First-principles data

| formula | system | functional | remark | result |
|---|---|---|---|---|
| H-decorated In vacancy near the interface of amorphous HfO2 on amorphous In2O3 | 0.8 Å from interface 1 on the amorphous In2O3 side | r²SCAN | one site in one model; not checked against measurements | binding energy (positive if bound) relative to a free H atom (charge +1 before and after) 4.50 eV; binding energy (positive if bound) relative to a free H atom (charge -1 before and after) 4.87 eV; binding energy (positive if bound) relative to a free H atom (charge -2 before and after) 5.14 eV; binding energy (positive if bound) relative to a free H atom (Fermi level at mid-gap of amorphous In2O3) 4.80 eV; binding energy (positive if bound) relative to a free H atom (Fermi level at the CBM of amorphous In2O3) 4.36 eV |
| P at the Si site with added H near the SiO2/Si(001) interface, interface structure 3 | Si side of interface 1, d = 0.3 Å | r²SCAN | one site in one model; not checked against measurements | binding energy (positive if bound) relative to a free H atom (charge +1 before and after) 2.26 eV |
| substitutional C on an O site with added H near the amorphous HfO2/amorphous InGa3Zn2O8 interface | 6.8 Å from interface 2 on the amorphous InGa3Zn2O8 side | HISS | one site in one model; includes a wider rearrangement of the stack; an unsure charge correction; its depth differs with its charge; not checked against measurements | binding energy (positive if bound) relative to a free H atom (charge +4 before and after) 2.20 eV |
| an O vacancy with added H near the interface of HfO2/SiO2 on Si(001) (model 2) | 1.0 Å into the amorphous SiO2 from interface 1, the upper (001) face of Si against SiO2 | r²SCAN | one site in one model; not checked against measurements | binding energy (positive if bound) relative to a free H atom (charge 0 before and after) 2.30 eV; binding energy (positive if bound) relative to a free H atom (Fermi level at the VBM of Si) 2.45 eV; binding energy (positive if bound) relative to a free H atom (Fermi level at mid-gap of Si) 2.30 eV; binding energy (positive if bound) relative to a free H atom (Fermi level at the CBM of Si) 2.30 eV |
| O on N's site with added H near the interface of Si3N4 on the polar faces of GaN | 1.4 Å deep in GaN, interface 1, Ga-face (0001) GaN/Si3N4 | HSE | one site in one model; includes a wider rearrangement of the stack; not checked against measurements | binding energy (positive if bound) relative to a free H atom (charge +1 before and after) -0.13 eV |
| N occupying a lattice site of Si with additional H near the interface between a film of HfO2 and its Si(001) substrate | 2.1 Å deep in Si, interface 1, top HfO2/Si(001) interface | r²SCAN | one site in one model; includes a wider rearrangement of the stack; not checked against measurements | binding energy (positive if bound) relative to a free H atom (charge 0 before and after) 3.12 eV; binding energy (positive if bound) relative to a free H atom (Fermi level at mid-gap of Si) 3.12 eV; binding energy (positive if bound) relative to a free H atom (Fermi level at the CBM of Si) 2.87 eV |
| substitutional Fe on an Ga site with added H near the amorphous SiO2/amorphous InGaZnO4 interface | 2.6 Å from interface 1 on the amorphous InGaZnO4 side | HSE | one site in one model; not checked against measurements | binding energy (positive if bound) relative to a free H atom (charge +1 before and after) 4.83 eV; binding energy (positive if bound) relative to a free H atom (charge 0 before and after) 2.46 eV; binding energy (positive if bound) relative to a free H atom (Fermi level at mid-gap of amorphous InGaZnO4) 4.28 eV; binding energy (positive if bound) relative to a free H atom (Fermi level at the CBM of amorphous InGaZnO4) 2.97 eV |
| Mg on Ga's site with added H near the interface of pseudomorphic Al0.25Ga0.75N on GaN(0001) | 4.0 Å into the Al0.25Ga0.75N from interface 1, the Ga face, (0001), of GaN against Al0.25Ga0.75N | HSE | one site in one model; not checked against measurements | binding energy (positive if bound) relative to a free H atom (charge 0 before and after) 3.82 eV; binding energy (positive if bound) relative to a free H atom (Fermi level at the VBM of GaN) 3.82 eV; binding energy (positive if bound) relative to a free H atom (Fermi level at mid-gap of GaN) 2.34 eV; binding energy (positive if bound) relative to a free H atom (Fermi level at the CBM of GaN) 0.74 eV |
| Si vacancy with added H near the interface of SiO2 on 4H-SiC(11-20) | 2.3 Å on the 4H-SiC side of interface 1 | HSE | one site in one model; the defect moves or rebonds away from this site; not checked against measurements | binding energy (positive if bound) relative to a free H atom (charge -1 before and after) 3.85 eV |
| substitutional As on the Si sublattice with added H, near the interface of HfO2/SiO2 on Si0.75Ge0.25(001) with the in-plane lattice constant of Si | depth 3.1 Å in Si0.75Ge0.25 from interface 1, upper Si0.75Ge0.25(001)/SiO2 interface | HISS | one site in one model; the passivant doesn't stay bonded at the defect; not checked against measurements | binding energy (positive if bound) relative to a free H atom (Fermi level at the VBM of Si0.75Ge0.25) 0.93 eV; binding energy (positive if bound) relative to a free H atom (Fermi level at mid-gap of Si0.75Ge0.25) 1.39 eV; binding energy (positive if bound) relative to a free H atom (Fermi level at the CBM of Si0.75Ge0.25) 1.97 eV |
| substitutional C on an O site with added H near the amorphous Al2O3/amorphous InGa3Zn2O8 interface | 5.9 Å from interface 1 on the amorphous InGa3Zn2O8 side | HSE | one site in one model; includes a wider rearrangement of the stack; an unsure charge correction; the passivant doesn't stay bonded at the defect; its depth differs with its charge; not checked against measurements | binding energy (positive if bound) relative to a free H atom (Fermi level at the VBM of amorphous InGa3Zn2O8) 5.22 eV; binding energy (positive if bound) relative to a free H atom (Fermi level at mid-gap of amorphous InGa3Zn2O8) 3.79 eV; binding energy (positive if bound) relative to a free H atom (Fermi level at the CBM of amorphous InGa3Zn2O8) 2.36 eV |
| V_As + H near the Al2O3/In0.5Ga0.5As(001) interface with cation termination | 4.9 Å from interface 1 into the In0.5Ga0.5As, whose upper (001) face is cation-terminated and abuts Al2O3 | r²SCAN | one site in one model; includes a wider rearrangement of the stack; not checked against measurements | binding energy (positive if bound) relative to a free H atom (charge +1 before and after) 2.18 eV; binding energy (positive if bound) relative to a free H atom (charge 0 before and after) 2.93 eV; binding energy (positive if bound) relative to a free H atom (Fermi level at the VBM of In0.5Ga0.5As) 2.42 eV; binding energy (positive if bound) relative to a free H atom (Fermi level at mid-gap of In0.5Ga0.5As) 2.48 eV; binding energy (positive if bound) relative to a free H atom (Fermi level at the CBM of In0.5Ga0.5As) 2.58 eV |
| N on O's site with added H near the interface of amorphous Al2O3 on amorphous InGaZnO4 | 0.2 Å into the amorphous InGaZnO4 from interface 1 | HSE | one site in one model; the passivant doesn't stay bonded at the defect; not checked against measurements | binding energy (positive if bound) relative to a free H atom (charge +1 before and after) 3.55 eV |
| N on O's site with added H near the interface of amorphous Al2O3 on amorphous In3GaZn2O8 | 2.4 Å into the amorphous In3GaZn2O8 from interface 1 | HISS | one site in one model; includes a wider rearrangement of the stack; its depth differs with its charge; the passivant doesn't stay bonded at the defect; not checked against measurements | binding energy (positive if bound) relative to a free H atom (charge +5 before and after) 3.20 eV; binding energy (positive if bound) relative to a free H atom (Fermi level at the VBM of amorphous In3GaZn2O8) 4.73 eV; binding energy (positive if bound) relative to a free H atom (Fermi level at mid-gap of amorphous In3GaZn2O8) 3.20 eV |
| W on Ga's site with added H near the interface of amorphous SiO2 on β-Ga2O3(-201) | 2.6 Å into the β-Ga2O3 from interface 1 | HSE | one site in one model; not checked against measurements | binding energy (positive if bound) relative to a free H atom (charge +3 before and after) 3.03 eV; binding energy (positive if bound) relative to a free H atom (charge +2 before and after) 2.13 eV; binding energy (positive if bound) relative to a free H atom (Fermi level at the VBM of β-Ga2O3) 4.46 eV; binding energy (positive if bound) relative to a free H atom (Fermi level at mid-gap of β-Ga2O3) 2.65 eV |
| P on Si's site with added H near the interface of Si2N2O on Si(001) | 3.5 Å into the Si from interface 1 | HSE | one site in one model; includes a wider rearrangement of the stack; an unsure charge correction; not checked against measurements | binding energy (positive if bound) relative to a free H atom (charge +1 before and after) 2.92 eV; binding energy (positive if bound) relative to a free H atom (Fermi level at the VBM of Si) 3.63 eV; binding energy (positive if bound) relative to a free H atom (Fermi level at mid-gap of Si) 3.07 eV; binding energy (positive if bound) relative to a free H atom (Fermi level at the CBM of Si) 2.92 eV |